DFT results

PET-MAD-S 1.6 (machine-learned potential) run on W6Mo in C2/m, (110) surface, 13.0 Å film finished: surface energy γ = 3.73 J m⁻²
PW91 run on CoPt2Ni in Pmmm, (110) facet, t_film = 8.6 Å (remark: doubtful: it includes the strain energy of another functional's geometry) finished: surface energy γ = 1.82 J m⁻²
DFT (PBE) run on fluorite SrF2 in Fm-3m, (110) surface, 8.0 Å film finished: surface energy γ = 0.66 J m⁻²; vs experimental value: SrF2 (fluorite, Fm-3m): surface energy = 0.42 J/m² (controlled cleavage)
DFT (PBEsol) run on CrGeTe2 in Pnnm, (001) surface, 6.1 Å film finished: surface energy γ = 0.59 J m⁻²
PET-MAD-S 1.6 (machine-learned potential) run on cubic PdSe2, (001) facet, t_film = 9.4 Å finished: surface energy γ = 0.26 J m⁻²
PET-OMAD-S (machine-learned potential) run on ZrWN2 in P-6m2, (11-20) facet, t_film = 3.6 Å finished: surface energy γ = 1.37 J m⁻²
DFT (r2SCAN) run on InGaAlN3 in P2_1, (001) facet, t_film = 14.7 Å (remark: doubtful: it includes the strain energy of another functional's geometry) finished: surface energy γ = 2.13 J m⁻²
DFT (PBE) run on wurtzite InN, (11-20) facet, t_film = 5.4 Å finished: surface energy γ = 1.31 J m⁻²
DFT (PBEsol) run on GaVC2 in P6_3mc, (11-20) facet, t_film = 5.0 Å finished: surface energy γ = 2.09 J m⁻²
DFT (r2SCAN) run on In2Ga2AlP5 in R3m, (11-20) facet, t_film = 8.0 Å (remark: doubtful: it includes the strain energy of another functional's geometry) finished: surface energy γ = 0.77 J m⁻²
SevenNet-l3i5 (machine-learned potential) run on B1 RbCl, (001) facet, t_film = 19.6 Å finished: surface energy γ = 0.10 J m⁻²
DFT (PBE) run on CuZnS2 in P3m1, (11-20) facet, t_film = 3.7 Å finished: surface energy γ = 0.43 J m⁻²